Within rev-vdW-DF2, *Ru(CH$_2$CHCH$_2$)$_2$ → *Ru(CH$_2$CHCH$_2$)(CH$_2$CHCH) + *H over Ru(0001) (remark: the barrier may be far too high, as the path may not begin at the reactant's lowest pose) is found to have a TS C···H distance (bond cleavage) of 1.41 Å, a rigid-slab imaginary frequency at the first-order saddle point, given as a positive number of 692 cm⁻¹, a net atomic Bader charges summed over the adsorbate in the transition state of -0.34 e and a ZPVE correction to the forward barrier height of -0.06 eV.